Computed values

HSE06 on r2SCAN geometries gives an In atom (bonded to 6 O; 3.35 Å from the defect) at interstitial H (charge -1; as a hydroxyl; nearest metals Ga at 2.3 Å, Ga at 2.8 Å, In at 2.9 Å, Zn at 2.9 Å and In at 3.3 Å) in a-In–Ga–Zn–O with cation ratio In:Ga:Zn = 2:2:1 (remark: such values missed their lab check, which had only other elements; a learned potential made the glass; metals trap two of the electrons, and in HSE06 such forms are almost never as stable as charge +1; includes a lasting rearrangement of the glass) a ¹¹⁵In NMR quadrupolar coupling parameter C_Q of 291 MHz. HSE06 on r2SCAN geometries gives an In atom (bonded to 6 O at 2.12 to 2.45 Å) in amorphous In-Ga oxide (In:Ga = 2:1) (defect-free, quenched sample 1) (remark: such values missed their lab check, which had only other elements; a learned potential made the glass) a ¹¹⁵In NMR quadrupolar coupling parameter C_Q of 263 MHz. r2SCAN predicts that an In atom (bonded to 6 O at 2.13 to 2.24 Å) in a-In–Ga–Zn–O with cation ratio In:Ga:Zn = 3:1:2 (quenched structure 2, no defects) (remark: such values missed their lab check, which had only other elements; a learned potential made the glass) has a ¹¹⁵In NMR quadrupolar coupling parameter C_Q of 61 MHz and an asymmetry parameter η of the electric field gradient tensor of 0.32. r2SCAN with semicore states gives an In atom (bonded to 5 O at 2.01 to 2.53 Å) in a-In–Ga–Zn–O with cation ratio In:Ga:Zn = 5:1:3 (quenched structure 4, no defects) (remark: such values missed their lab check, which had only other elements; a learned potential made the glass) a ¹¹⁵In NMR quadrupolar coupling parameter C_Q of 189 MHz. r2SCAN gives an In atom (bonded to 6 O; to 5 O without the defect; 2.60 Å from the defect) at an O vacancy holding one H (charge +1; as H on metal; the missing O was bonded to 2 In and 2 Zn; nearest metals In at 1.9 Å, Zn at 2.5 Å, In at 2.6 Å, Zn at 3.0 Å and Zn at 3.4 Å) in a-In–Ga–Zn–O with cation ratio In:Ga:Zn = 1:1:2 (remark: such values missed their lab check, which had only other elements; a learned potential made the glass) a ¹¹⁵In NMR quadrupolar coupling parameter C_Q of -225 MHz and an asymmetry parameter η of the electric field gradient tensor of 0.28. r2SCAN predicts that an In atom (bonded to 6 O; 2.78 Å from the defect) at interstitial H (charge -1; as a hydroxyl; nearest metals In at 2.5 Å, In at 2.6 Å, In at 2.7 Å, Zn at 2.8 Å and In at 2.8 Å) in a-In–Ga–Zn–O with cation ratio In:Ga:Zn = 3:1:1 (remark: such values missed their lab check, which had only other elements; a learned potential made the glass; metals trap two of the electrons, and in HSE06 such forms are almost never as stable as charge +1; includes a lasting rearrangement of the glass) has a ¹¹⁵In NMR quadrupolar coupling parameter C_Q of -240 MHz and an asymmetry parameter η of the electric field gradient tensor of 0.41. HSE06 on r2SCAN geometries predicts that an In atom (bonded to 5 O; 3.96 Å from the defect) at interstitial H (charge -1; as H on metal; nearest metals Zn at 1.6 Å, Zn at 1.9 Å, In at 2.7 Å, Zn at 2.9 Å and Zn at 2.9 Å) in In-Zn-O in the amorphous phase (In:Zn at. ratio 1:3) (remark: such values missed their lab check, which had only other elements; a learned potential made the glass; usually not the lowest form at this charge; includes a lasting rearrangement of the glass) has a ¹¹⁵In NMR quadrupolar coupling parameter C_Q of -127 MHz. r2SCAN with semicore states predicts that an In atom (bonded to 6 O at 2.08 to 2.40 Å) in amorphous InGaZnO4 (cooled at 270 K/ps) (defect-free, quenched sample 8) (remark: such values missed their lab check, which had only other elements; a learned potential made the glass) has a ¹¹⁵In NMR quadrupolar coupling parameter C_Q of 184 MHz. r2SCAN with semicore states predicts that an In atom (bonded to 6 O at 2.12 to 2.27 Å) in amorphous In-Zn oxide (In:Zn = 1:5) (defect-free, quenched sample 2) (remark: such values missed their lab check, which had only other elements; a learned potential made the glass) has a ¹¹⁵In NMR quadrupolar coupling parameter C_Q of 90 MHz. LAK on r2SCAN geometries gives an In atom (bonded to 5 O; 2.58 Å from the defect) at interstitial H (charge +1; as a hydroxyl; nearest metals Zn at 2.2 Å, Zn at 2.4 Å, Zn at 2.5 Å, In at 2.6 Å and In at 2.7 Å) in In-Zn-O in the amorphous phase (In:Zn at. ratio 1:1) (remark: such values missed their lab check, which had only other elements; a learned potential made the glass; includes a lasting rearrangement of the glass; the sign means little, as η is near 1) a ¹¹⁵In NMR quadrupolar coupling parameter C_Q of -202 MHz. HSE06 on r2SCAN geometries predicts that an In atom (bonded to 6 O; 3.72 Å from the defect) at interstitial H (charge -1; as a hydroxyl; nearest metals In at 2.6 Å, In at 2.8 Å, Ga at 2.9 Å, Ga at 3.0 Å and Ga at 3.4 Å) in In-Ga-O in the amorphous phase (In:Ga at. ratio 1:2) (remark: such values missed their lab check, which had only other elements; a learned potential made the glass; metals trap two of the electrons, and in HSE06 such forms are almost never as stable as charge +1) has a ¹¹⁵In NMR quadrupolar coupling parameter C_Q of 288 MHz. LAK on r2SCAN geometries predicts that an In atom (bonded to 5 O; 4.00 Å from the defect) at an O vacancy holding one H (charge -1; as H on metal; the missing O was bonded to 3 In; nearest metals In at 2.1 Å, In at 2.1 Å, In at 2.2 Å, Ga at 3.3 Å and In at 3.3 Å) in a-In–Ga–Zn–O with cation ratio In:Ga:Zn = 2:1:2 (remark: such values missed their lab check, which had only other elements; a learned potential made the glass; metals trap two of the electrons, and in HSE06 such forms are almost never as stable as charge +1) has a ¹¹⁵In NMR quadrupolar coupling parameter C_Q of 227 MHz. HSE06 on r2SCAN geometries gives an In atom (bonded to 5 O; to 4 O without the defect; 2.53 Å from the defect) at interstitial H (charge +1; as a hydroxyl; nearest metals Zn at 2.4 Å, In at 2.5 Å, Zn at 2.6 Å, In at 2.7 Å and Ga at 3.0 Å) in amorphous In-Ga-Zn oxide (In:Ga:Zn = 4:2:3) (remark: such values missed their lab check, which had only other elements; a learned potential made the glass) a ¹¹⁵In NMR quadrupolar coupling parameter C_Q of 326 MHz. HSE06 on r2SCAN geometries predicts that an In atom (neighbours O at 2.14, 2.16, 2.17 and 2.27 Å; H at 1.79 Å; nearest metal Ga at 2.98 Å; 1.79 Å from the defect) at an O vacancy holding two H (charge +2; as one H on metal and a hydroxyl; the missing O was bonded to 2 In and 1 Zn; nearest metals In at 1.9 Å, Zn at 2.3 Å, In at 2.6 Å, Ga at 2.9 Å and Ga at 3.3 Å) in a-In–Ga–Zn–O with cation ratio In:Ga:Zn = 3:2:1 (remark: such values missed their lab check, which had only other elements; a learned potential made the glass) has a ¹¹⁵In NMR quadrupolar coupling parameter C_Q of -233 MHz and an asymmetry parameter η of the electric field gradient tensor of 0.78. r2SCAN gives an In atom (bonded to 5 O at 2.05 to 2.32 Å) in In-Ga-O in the amorphous phase (In:Ga at. ratio 1:5) (quenched structure 1, no defects) (remark: such values missed their lab check, which had only other elements; a learned potential made the glass) a ¹¹⁵In NMR quadrupolar coupling parameter C_Q of -292 MHz and an asymmetry parameter η of the electric field gradient tensor of 0.58. r2SCAN gives an In atom (bonded to 6 O; 2.43 Å from the defect) at interstitial H (charge -1; as a hydroxyl; nearest metals In at 2.4 Å, Zn at 2.6 Å, In at 2.8 Å, In at 2.8 Å and In at 3.1 Å) in a-In–Ga–Zn–O with cation ratio In:Ga:Zn = 4:1:1 (remark: such values missed their lab check, which had only other elements; a learned potential made the glass; metals trap two of the electrons, and in HSE06 such forms are almost never as stable as charge +1; includes a lasting rearrangement of the glass) a ¹¹⁵In NMR quadrupolar coupling parameter C_Q of -180 MHz and an asymmetry parameter η of the electric field gradient tensor of 0.74. HSE06 on r2SCAN geometries predicts that an In atom (with a share of the trapped electrons; neighbours O at 2.11, 2.24, 2.24 and 2.27 Å; nearest metal In at 2.87 Å; 3.12 Å from the defect) at interstitial H (charge -1; as a hydroxyl; nearest metals In at 2.6 Å, In at 2.7 Å, In at 3.0 Å, In at 3.1 Å and In at 3.2 Å) in amorphous In₂O₃ (a-In₂O₃) (remark: such values missed their lab check, which had only other elements; a learned potential made the glass; it may ionize in a larger cell; metals trap two of the electrons, and in HSE06 such forms are almost never as stable as charge +1; includes a lasting rearrangement of the glass) has a ¹¹⁵In NMR quadrupolar coupling parameter C_Q of 311 MHz and an asymmetry parameter η of the electric field gradient tensor of 0.65. HSE06 on r2SCAN geometries predicts that an In atom (bonded to 5 O at 2.05 to 2.19 Å) in a-In–Ga–Zn–O with cation ratio In:Ga:Zn = 1:3:6 (quenched structure 1, no defects) (remark: such values missed their lab check, which had only other elements; a learned potential made the glass) has a ¹¹⁵In NMR quadrupolar coupling parameter C_Q of -208 MHz. LAK on r2SCAN geometries gives an In atom (neighbours O at 2.07, 2.12, 2.16, 2.22, 2.42 and 2.48 Å; nearest metal Ga at 3.01 Å; 2.65 Å from the defect) at an O vacancy (charge +2; the missing O was bonded to 2 In and 1 Ga; nearest metals Ga at 2.5 Å, In at 2.5 Å, In at 2.6 Å, Ga at 2.7 Å and In at 3.4 Å) in In-Ga-O in the amorphous phase (In:Ga at. ratio 1:1) (remark: such values missed their lab check, which had only other elements; a learned potential made the glass) a ¹¹⁵In NMR quadrupolar coupling parameter C_Q of 325 MHz and an asymmetry parameter η of the electric field gradient tensor of 0.65. r2SCAN with semicore states gives an In atom (bonded to 5 O at 2.04 to 2.41 Å) in a-In–Ga–Zn–O with cation ratio In:Ga:Zn = 5:1:6 (quenched structure 3, no defects) (remark: such values missed their lab check, which had only other elements; a learned potential made the glass) a ¹¹⁵In NMR quadrupolar coupling parameter C_Q of -370 MHz. LAK on r2SCAN geometries predicts that an In atom (bonded to 6 O; 3.86 Å from the defect) at an O vacancy holding one H (charge -1; as H on metal; the missing O was bonded to 2 In and 2 Zn; nearest metals Zn at 1.9 Å, Zn at 2.0 Å, In at 2.2 Å, In at 2.4 Å and Zn at 3.3 Å) in In-Zn-O in the amorphous phase (In:Zn at. ratio 1:2) (remark: such values missed their lab check, which had only other elements; a learned potential made the glass; it may ionize in a larger cell; metals trap two of the electrons, and in HSE06 such forms are almost never as stable as charge +1; the sign means little, as η is near 1) has a ¹¹⁵In NMR quadrupolar coupling parameter C_Q of 89 MHz. HSE06 on r2SCAN geometries predicts that an In atom (bonded to 7 O; to 6 O without the defect; 3.19 Å from the defect) at an O vacancy holding one H (charge -1; as H on metal; the missing O was bonded to 3 In; nearest metals In at 1.9 Å, In at 2.0 Å, In at 2.4 Å, In at 2.7 Å and Zn at 4.0 Å) in In-Zn-O in the amorphous phase (In:Zn at. ratio 5:1) (remark: such values missed their lab check, which had only other elements; a learned potential made the glass; the structure isn't a minimum in HSE06; it may ionize in a larger cell; metals trap two of the electrons, and in HSE06 such forms are almost never as stable as charge +1) has a ¹¹⁵In NMR quadrupolar coupling parameter C_Q of 222 MHz. r2SCAN gives an In atom (bonded to 6 O at 2.10 to 2.44 Å) in a-In–Ga–Zn–O with cation ratio In:Ga:Zn = 2:1:1 (quenched structure 4, no defects) (remark: such values missed their lab check, which had only other elements; a learned potential made the glass) a ¹¹⁵In NMR quadrupolar coupling parameter C_Q of -178 MHz and an asymmetry parameter η of the electric field gradient tensor of 0.88. HSE06 on r2SCAN geometries gives an In atom (bonded to 6 O; 3.95 Å from the defect) at an O vacancy (charge 0; the missing O was bonded to 2 In, 1 Ga and 1 Zn; nearest metals Ga at 1.7 Å, In at 2.1 Å, In at 2.4 Å, Zn at 2.7 Å and Zn at 2.9 Å) in a-In–Ga–Zn–O with cation ratio In:Ga:Zn = 2:1:3 (remark: such values missed their lab check, which had only other elements; a learned potential made the glass; it may ionize in a larger cell) a ¹¹⁵In NMR quadrupolar coupling parameter C_Q of 221 MHz. r2SCAN predicts that an In atom (bonded to 5 O; to 6 O without the defect; 2.40 Å from the defect) at an O vacancy (charge +2; the missing O was bonded to 3 In; nearest metals In at 2.3 Å, In at 2.4 Å, In at 2.5 Å, In at 2.8 Å and Ga at 3.7 Å) in In-Ga-O in the amorphous phase (In:Ga at. ratio 3:1) (remark: such values missed their lab check, which had only other elements; a learned potential made the glass) has a ¹¹⁵In NMR quadrupolar coupling parameter C_Q of 242 MHz and an asymmetry parameter η of the electric field gradient tensor of 0.82. LAK on r2SCAN geometries predicts that an In atom (bonded to 5 O at 2.08 to 2.26 Å) in In-Zn-O in the amorphous phase (In:Zn at. ratio 2:1) (quenched structure 2, no defects) (remark: such values missed their lab check, which had only other elements; a learned potential made the glass) has a ¹¹⁵In NMR quadrupolar coupling parameter C_Q of 130 MHz. LAK on r2SCAN geometries gives an In atom (bonded to 5 O; 3.95 Å from the defect) at an O vacancy holding one H (charge +1; as H on metal; the missing O was bonded to 1 In and 3 Zn; nearest metals Zn at 1.9 Å, Zn at 1.9 Å, Zn at 1.9 Å, In at 2.4 Å and Zn at 3.4 Å) in a-In–Ga–Zn–O with cation ratio In:Ga:Zn = 1:1:4 (remark: such values missed their lab check, which had only other elements; a learned potential made the glass) a ¹¹⁵In NMR quadrupolar coupling parameter C_Q of 127 MHz. LAK on r2SCAN geometries gives an In atom (bonded to 5 O; to 6 O without the defect; 2.50 Å from the defect) at an O vacancy holding one H (charge +1; as H on metal; the missing O was bonded to 2 In, 1 Ga and 1 Zn; nearest metals Ga at 1.8 Å, In at 2.1 Å, Zn at 2.5 Å, In at 2.5 Å and In at 3.6 Å) in a-In–Ga–Zn–O with cation ratio In:Ga:Zn = 2:3:1 (remark: such values missed their lab check, which had only other elements; a learned potential made the glass) a ¹¹⁵In NMR quadrupolar coupling parameter C_Q of -288 MHz.